{"compound": "NF3 adsorbed on Si(100)-(2×1), with one H on each dimer atom", "system": "coverage 0.85 per nm², intact", "method": "r2SCAN+rVV10", "remark": "at best metastable, as a reacted form is lower in r2SCAN+rVV10", "net Bader charge on the adsorbate [e]": -0.03, "vacuum level shift on adsorption [eV]": -0.03}
{"compound": "LiSrGe2", "space_group": "Pnma", "system": "r2SCAN cell and atomic positions, with c > a > b", "method": "LAK + Boltzmann transport with a constant mean free path", "remark": "the same calculation in r2SCAN missed its lab check; so anisotropic that a polycrystal's value can lie far from the mean", "apparent carrier density from the size of the mean Hall coefficient at 295 K [×10²² cm⁻³]": 1.87, "Hall mobility at 295 K per nm of mean free path [cm²/(V s)]": 1.04}